Computed values

harmonic transition-state theory on r²SCAN+rVV10//rev-vdW-DF2 gives the reaction AlH2(Me-amd)* → AlH(Me-amd)* + H* on Ru(0001) (Me-amd: N,N'-dimethylacetamidinate) (remark: the same calculation in rev-vdW-DF2 missed its lab check on barriers) a log10 of the forward rate constant in s⁻¹ (200 °C) of 13.0, a log10 of the forward rate constant in s⁻¹ (300 °C) of 13.0, a log10 of the forward rate constant in s⁻¹ (400 °C) of 13.1, a log10 of the backward rate constant in s⁻¹ (300 °C, per site at unit coverages) of 12.5 and a log10 of the reaction probability per collision from the gas (300 °C) of 0.0.